Calculations on LaAuAl3 (I4mm) with LDA yield a volume of 20 Å³/atom.

Calculations on CeNi4Si (Cmmm, no. 65) (-1.5% equibiaxial strain in (001)) with SevenNet-l3i5 (machine-learned potential) yield a volume of 14 Å³/atom.

With revPBE, we obtain for CaLaRu2O6 (Fm-3m, no. 225) a volume of 13 Å³/atom.

With PBEsol, we obtain for HfZrSi2O8 (Pmm2, no. 25) (at p = 7.5 GPa) a volume of 10 Å³/atom.

Calculations on SnCuPF (P4/mmm, no. 123) with PBE yield a volume of 18 Å³/atom.

With PBEsol, we obtain for InGa3N3As (P3m1, no. 156) a volume of 15 Å³/atom.

Calculations on InGaSSe (P3m1, no. 156) with PBE+D3(BJ) yield a volume of 25 Å³/atom.

With MS2, we obtain for Pt2NiCuAl5 (P3m1, no. 156) a volume of 16 Å³/atom.

Calculations on MgZn2O3 (Cm, no. 8) (Cm-type order, 39% pairs of dissimilar atoms) with rigid-ion Morse (force field) yield a volume of 12 Å³/atom.

Calculations on MgSnO2 (Pmm2, no. 25) with SevenNet-l3i5+D3(BJ) (machine-learned potential) yield a volume of 16 Å³/atom.

Calculations on HoCrAs (Pnma, no. 62) with PBE yield a volume of 19 Å³/atom.

With PBE, we obtain for CdHgSbCl (P3m1, no. 156) a volume of 36 Å³/atom.